{"formula": "atomic H on a single PtSe2 sheet (1T polytype, isolated adatom)", "xc": "r2SCAN+rVV10", "distance to the nearest Se atom (at the easiest hop's saddle) [Å]": 1.49, "height above the clean surface's outermost atom (at the easiest hop's saddle) [Å]": 0.91, "Bader charge (at the easiest hop's saddle) [e]": -0.05, "magnitude of its Hirshfeld spin moment (at the easiest hop's saddle) [μB]": 0.03}